{"formula": "CaTi2O5", "sg": "Pmmn", "case": "(0 1 0) face, thickness t = 17.6 Å", "xc": "GGA-PBE", "electron affinity (EA) [eV]": 3.9}
{"formula": "ordered In0.75Ga0.25Se0.75S0.25", "sg": "P3m1", "case": "biaxially strained by -1.5% in the ordered crystal's own (0001) plane", "xc": "PBE+D3(BJ)", "length of lattice vector a [Å]": 3.867, "c lattice constant [Å]": 16.68}